First-principles data

## Zn₂GeTe₄ (P-3m1, #164), (10-16)-oriented surface
r2SCAN+rVV10 results
γ_surf: 0.2 J m⁻²

## Li₄Sr₂LuAlSiN₆ (Cm, #8), (11-1)-oriented surface
r²SCAN results
remark: may be polar
γ_surf: 1.1 J m⁻²

## NbPtAl (Imma), (011) surface
r²SCAN results
γ_surf: 2.3 J m⁻²

## PtRhO₄ (platinum rhodium oxide) (P2/m, #10), (20-1)-oriented surface
r²SCAN results
γ_surf: 1.6 J m⁻²

## Zr₃Al intermetallic (Pm-3n, #223), (310)-oriented surface
r²SCAN results
γ_surf: 1.8 J m⁻²

## Li3BiZn2O6 (Fddd), (010) surface
r2SCAN+rVV10 results
γ_surf: 1.0 J m⁻²

## Nd₆CuW₂O₁₃Cl₅ (P-1, #2), (1-11)-oriented surface
r2SCAN+rVV10 results
γ_surf: 1.0 J m⁻²

## Ti₃Fe₅Ge₂ (titanium iron germanide) (R-3m, #166), (11-20)-oriented surface, spin-paired calculation
r²SCAN results
γ_surf: 2.8 J m⁻²